DFT results

[PBE0-D3(BJ)/SMD//B3LYP-D4] H₂O₂-mediated Ga-N cleavage of cluster GaF₂(H₂O)-NHGa(OH)₂(H₂O) (modelling GaN) in aqueous solution, O-O bond kept, 3 further explicit waters, etchant at 1 mol/L, an alternative to the lowest path found, a path on which the metal first binds the new group (remark: this method missed its lab check; the metal has fewer neighbors than in many solids, so may react far more easily than its film; the metal may hold too few waters; ωB97M-V's barriers on metals are below measured ones; forms with a further bridge, which can be much lower, were left out): Gibbs energy barrier at 25 °C (largest rise from the reactants or any minimum reached first) = 69.6 kJ/mol
[ωB97M-V/SMD//B3LYP-D4] the aqueous cleavage of the Sn-O bond of Sn(OH)3-OSn(OH)3 (a cluster model of SnO2) by H2O2 (keeping its O-O bond), 3 further explicit waters, etchant at 1 mol/L, an alternative to the lowest path found, a path on which the metal first binds the new group (remark: this method missed its lab check; rough, as a constrained structure stands in for a saddle; the metal has fewer neighbors than in many solids, so may react far more easily than its film; the metal may hold too few waters; ωB97M-V's barriers on metals are below measured ones; forms with a further bridge, which can be much lower, were left out): Gibbs energy barrier at 25 °C (largest rise from the reactants or any minimum reached first) = 43.8 kJ/mol
[ωB97M-V/C-PCM//B3LYP-D4] HCl attack on a Zr(OH)F₂-OZr(OH)₃ cluster representing ZrO₂ with Zr–O bond rupture in aqueous medium, 3 further explicit waters, etchant at 1 mol/L, its parts already together, an alternative to the lowest path found, a path on which the metal first binds the new group (remark: this method missed its lab check; the metal has fewer neighbors than in many solids, so may react far more easily than its film; the metal may hold too few waters; ωB97M-V's barriers on metals are below measured ones; forms with a further bridge, which can be much lower, were left out): Gibbs energy barrier at 25 °C (largest rise from the reactants or any minimum reached first) = 75.8 kJ/mol
[ωB97M-V/C-PCM//B3LYP-D4] Ge wet-etch step modeled by Ge-Ge cleavage of the GeH₂(GeH₃)-GeH₃ cluster with F⁻(aq), 2 further explicit waters, etchant at 1 mol/L, an alternative to the lowest path found, direct path with no adduct (remark: this method missed its lab check; rough, as a constrained structure stands in for a saddle; ωB97M-V's barriers for Ge and SiGe are far above those from measured etch rates): Gibbs energy barrier at 25 °C (largest rise from the reactants or any minimum reached first) = 133.5 kJ/mol